Simulation summary

At the LDA level, Ru3Co5 (Pmm2, orthorhombic) (+1.5% biaxial strain in the (010) plane) shows a volume per atom of 11.3 Å^3/atom.
According to PBE+U, YCrO3 (R-3c, rhombohedral) has a magnetic moment per atom of 0.00 μB per atom.